Calculated properties

Within DFT (LDA), an ultrathin sheet of NbMo₂S₆ (Cm) (2 layers) is found to have a workfunction of 6.3 eV. Within DFT (LDA), the (112̄0) TaNbC₂ surface (R3̄m) (6.2 Å film) is found to have a workfunction of 4.4 eV. Within DFT (LDA), the (11-20) surface of CSi2 (P3m1) (9.6 Å film) is found to have a workfunction of 4.5 eV. Within DFT (LDA), the (100) NiZnAl₄ surface (I422) (12.1 Å film) is found to have a workfunction of 4.4 eV. Within DFT-r2SCAN, the (010) CrTaN₂ surface (Cm) (4.1 Å film) (remark: not the ground state; doubtful) is found to have a workfunction of 3.5 eV. Within DFT-r2SCAN, the (112̄0) InGaN₂ surface (R3̄m) (7.8 Å film) is found to have a workfunction of 4.6 eV. Within DFT (LDA), the (001) iron monoboride surface (Cmcm) (4.4 Å film) is found to have a workfunction of 5.3 eV. When FeB (Pnma) is measured, the work function is 3.6 eV. the (001) rutile tungsten dioxide surface (5.3 Å film) was studied in DFT (LDA), where its workfunction equals 4.1 eV. Experimentally, WO2 (P21/c) has a work function of 4.95 eV. Within DFT-r2SCAN, the (010) HfZrH₄ surface (C2/m) (5.3 Å film) is found to have a workfunction of 2.6 eV. The (11-20) surface of GeSi5C2 (R3m) (8.2 Å film) was studied in DFT-PBEsol, where its workfunction equals 4.6 eV. Within DFT-PBEsol, the (11-20) surface of AlNb2 (P63/mmc) (4.6 Å film) is found to have a workfunction of 4.6 eV. the (101̄0) hcp technetium surface (9.4 Å film) was studied in DFT-PBE, where its workfunction equals 4.5 eV. Measurements on Tc (P63/mmc) find a work function of 4.58 eV (polycrystal). Within DFT-PBEsol, the (100) Hf₃C₂N surface (C2/m) (6.8 Å film) is found to have a workfunction of 3.1 eV. Within PBE+U, the (101) surface of CuO (P42/mmc) (7.7 Å film) is found to have a workfunction of 5.1 eV. Measurements on CuO (tenorite, C2/c) find a work function of 5.3 eV. the (100) Fe₄Ni surface (C2/m) (5.7 Å film) was studied in DFT-PBE, where its workfunction equals 4.1 eV. the (100) LaNiBN surface (P4/nmm) (7.5 Å film) was studied in DFT-PBE, where its workfunction equals 3.0 eV. Within DFT-PBEsol, the (111) fluorite-type Al₂Cu surface (Fm3̄m) (16.5 Å film) is found to have a workfunction of 4.4 eV. Within DFT-r2SCAN, the (10-10) surface of TaNb2N3 (R32) (8.9 Å film) is found to have a workfunction of 4.2 eV. Within DFT-PBEsol, the (11-20) surface of Ge3C (P-6m2) (9.0 Å film) (remark: doubtful) is found to have a workfunction of 4.4 eV. Within rev-vdW-DF2, the (110) WGeSi surface (I4mm) (18.4 Å film) is found to have a workfunction of 4.6 eV. The (110) surface of InSn (P4/mmm) (4.7 Å film) was studied in DFT-PBEsol, where its workfunction equals 4.3 eV. Within DFT-PBEsol, the (101̄0) Mn₃Ir surface (P6₃/mmc) (8.9 Å film) (remark: doubtful) is found to have a workfunction of 5.0 eV. the (001) CsSeO₄ surface (I4₁/amd) (3.6 Å film) was studied in DFT-r2SCAN, where its workfunction equals 7.7 eV. The (001) surface of FeB-type TiSi (Pnma) (10.0 Å film) was studied in DFT (LDA), where its workfunction equals 4.2 eV.